{"compound": "GaF3 (01-12) with one GaF3 unit added", "system": "ligand transfer F* + SiCl2(CH3)2 → Cl* + SiFCl(CH3)2, which hands Cl to the added Ga atom (originally bonded to 6 F), cell area 2.01 nm²", "method": "transition-state theory on HSE06-D3(BJ)//r2SCAN+rVV10", "remark": "r2SCAN+rVV10 missed its lab check on barriers; a bond has opened before the start, over an unknown barrier; a higher saddle may lie on the way; the barrier may be largely the molecule's release from another site", "log10(k/s⁻¹) from the adsorbed state at 150 °C": -1.3, "log10(k/s⁻¹) from the adsorbed state at 250 °C": 1.4, "log10(k/s⁻¹) from the adsorbed state at 350 °C": 3.2}
{"compound": "the aqueous cleavage of the Al-O bond of Al(OH)2(H2O)-OAl(OH)2(H2O) (a cluster model of Al2O3) by HO2⁻ (keeping its O-O bond)", "system": "3 further explicit waters, etchant at 1 mol/L, a path on which the metal first binds the new group", "method": "r2SCAN-D4/SMD//B3LYP-D4", "remark": "this method missed its lab check; the metal has fewer neighbors than in many solids, so may react far more easily than its film; the metal may hold too few waters; ωB97M-V's barriers on metals are below measured ones; forms with a further bridge, which can be much lower, were left out", "Δ‡G at 25 °C (greatest increase from the reactants or any preceding local minimum) [kJ mol⁻¹]": 38.4, "common logarithm of the transition-state theory (TST) rate per bond per second in 1 molar etchant at 25 °C": 6.1}
{"compound": "H_i defect in amorphous In-Sn oxide, cation ratio In:Sn = 9:1", "method": "HSE06 + transition-state theory with r2SCAN prefactors", "remark": "a learned potential made the glass; the activation energy is too high, to judge by measurements on In-Ga-Zn oxides", "σEa of the defect diffusion coefficient over samples, charge +1, 100 to 400 °C [eV]": 0.18}
{"compound": "amorphous In-Zn oxide (In:Zn = 2:1)", "system": "O atom (neighbours In at 2.02 Å (which has 4 O), In at 2.08 Å (5 O), In at 2.32 Å (6 O), In at 2.44 Å (6 O); 2.48 Å from the defect) at an O vacancy (charge +2; the missing O was bonded to 3 In; nearest metals In at 2.3 Å, In at 2.3 Å, In at 2.4 Å, Zn at 3.1 Å and In at 3.6 Å), 1 eV broadening, energy scale calibrated to ZnO's measured peak", "method": "r2SCAN with a full core hole", "remark": "such values missed their lab check; a learned potential made the glass", "O K-edge absorption onset at a cross section of 0.25 Mb [eV]": 530.71, "normalized first moment of the O K-edge XAS spectrum over 528–548 eV [eV]": 538.11, "E_peak (O K-edge XAS, peak 1 of 2) [eV]": 534.0, "E_peak (O K-edge XAS, 2nd of 2 peaks) [eV]": 538.3}